DFT results

* Ti2VSi3 [Amm2], (010) surface, 9.3 Å film: PBEsol E_surf 2.31 J/m2
* Al5Ga4Zn [P2/m], (110) surface plane, 6.1 Å thick film: r2SCAN E_surf 0.73 J/m2